Calculated properties

CoLa<sub>2</sub>Sb<sub>3</sub> (P4mm) | r²SCAN+rVV10 | net magnetic moment: 0.00 μB per atom
Sn<sub>5</sub>Mn<sub>8</sub>Ti<sub>7</sub> (I4/m), double counting: fixed, bands: r2scan, kelvin: 600 | r²SCAN+DMFT at 600 K with a fixed double counting | magnetic ions' share of the states at the poorer edge of the gap by DMFT, taken as 0 if there is no gap or a wide band sets it: 0.00 %
InBH<sub>4</sub> (Cmcm) | r2SCAN | density: 2.95 g/cm³ | energy above competing phases: 76 meV/atom | cohesive energy: 2.98 eV/atom
ZrKRb<sub>2</sub>SeClF<sub>4</sub> (P4mm) | r2SCAN | volume: 25.7 Å³ per atom
HfLaSbO<sub>6</sub> (R-3m) | r²SCAN+rVV10 | volume: 14.2 Å³ per atom
NbCaSe<sub>3</sub> (R-3) | r²SCAN+rVV10 | largest atomic moment: 0.76 μB | magnetisation: 0.09 T | size of the spin polarisation at Fermi level: 100 % | lead of parallel spins over the best other order: 13 meV per magnetic atom
HfInTe<sub>3</sub> (C2/m) | r²SCAN+rVV10 | density: 6.78 g/cm³ | cohesive energy: 4.02 eV/atom | states at Fermi level: 0.307 per eV per atom
CdMgO<sub>2</sub> (I4<sub>1</sub>/amd) | r2SCAN | shear modulus: 76 GPa | Young's modulus: 196 GPa
BaCr4O6 (P4/mmm), (201) surface | r2SCAN | surface energy: 1.12 J/m²
TiGaSbO<sub>6</sub> (P2<sub>1</sub>2<sub>1</sub>2) | r²SCAN+rVV10 | volume: 10.6 Å³ per atom
Tc<sub>4</sub>WTaZr<sub>4</sub>C<sub>5</sub> (Pma2), (100) surface plane | PBEsol | work function: 4.16 eV
NbCoSr<sub>3</sub>N<sub>4</sub> (P2<sub>1</sub>2<sub>1</sub>2<sub>1</sub>) | r2SCAN | density: 4.91 g/cm³ | energy above competing phases: 128 meV/atom | cohesive energy: 4.90 eV/atom
AlBeON (P6<sub>3</sub>mc) | r2SCAN | net magnetic moment: 0.00 μB per atom
Ca<sub>3</sub>GeS<sub>5</sub> (Cmc2<sub>1</sub>) | r2SCAN | formation energy: -1.68 eV per atom
MnGaO<sub>5</sub>B (P2<sub>1</sub>/c) | r²SCAN+U | density: 5.09 g/cm³
Sn<sub>5</sub>Ge<sub>4</sub> (P-3) | r2SCAN | volume: 29.7 Å³ per atom
ZrAs<sub>2</sub>Se<sub>5</sub> (P-1) | r²SCAN+rVV10 | volume: 27.2 Å³ per atom
IrNbAlTe<sub>5</sub> (P2<sub>1</sub>/m) | PET-MAD, harmonic, on a structure that the potential relaxed and DFT didn't | lowest optical phonon at Γ (negative if imaginary) by a learned potential: 4 cm⁻¹ | highest phonon at Γ without the LO shift by a learned potential: 405 cm⁻¹ | lowest phonon among the waves that double the cell (negative if imaginary) by a learned potential: -43 cm⁻¹ | most imaginary phonon (negative, or 0 if there is none) by a learned potential: -43 cm⁻¹ | top of the phonon spectrum by a learned potential: 405 cm⁻¹
SnBe<sub>4</sub>S<sub>4</sub> (P3m1) | r²SCAN+rVV10 | computed band gap: 0.00 eV
TeSe<sub>2</sub> (P3m1) | r²SCAN+D4 | computed band gap: 0.32 eV
Nb<sub>4</sub>P<sub>3</sub>N (Imm2) | r²SCAN+rVV10 | net magnetic moment: 0.00 μB per atom
VMgSrF<sub>6</sub> (C2/c) | r²SCAN+U | density: 4.04 g/cm³
CoBi3 (P2/c) | r²SCAN+rVV10 | net magnetic moment: 0.41 μB per atom
GaPdAg<sub>3</sub>O<sub>4</sub> (P-3m1) | r2SCAN | net magnetic moment: 0.00 μB per atom
Pb<sub>3</sub>Se<sub>2</sub>Cl<sub>2</sub> (C2/m) | G0W0 with spin-orbit coupling | computed band gap: 1.64 eV
BeGeO<sub>3</sub> (R-3c) | r2SCAN | density: 5.20 g/cm³ | energy above competing phases: 140 meV/atom | cohesive energy: 5.39 eV/atom
Rh (Fm-3m) | r2SCAN | net magnetic moment: 0.00 μB per atom
VTiScN<sub>3</sub> (Imm2) | r2SCAN | formation energy: -1.81 eV per atom
Fe<sub>2</sub>Bi<sub>2</sub>O<sub>5</sub> (Pnma) | r²SCAN+U+rVV10 | net magnetic moment: 0.00 μB per atom
Mo<sub>4</sub>MnCoNiB<sub>7</sub>N<sub>7</sub>SeS<sub>7</sub>Cl<sub>6</sub> (P-3) | r²SCAN+rVV10 | formation energy: -1.19 eV per atom
Fe<sub>5</sub>Nb<sub>4</sub>Sb<sub>4</sub> (P-43m), j: 0.3, double counting: fixed, bands: r2scan, kelvin: 600 | r²SCAN+DMFT at 600 K with J = 0.3 eV and a fixed double counting | magnetic ions' share of the states at the poorer edge of the gap by DMFT, taken as 0 if there is no gap or a wide band sets it: 0.00 %
FeLuC (P4<sub>2</sub>/mmc), double counting: fixed, bands: r2scan, kelvin: 600 | r²SCAN+DMFT at 600 K with a fixed double counting, paramagnetic | paramagnet's gap by DMFT: 0.0 eV